Computed values

MnPtNi₆ (P4/mmm, no. 123) by WC (remark: doubtful: it includes the strain energy of another functional's geometry) -> E_form -0.1 eV per atom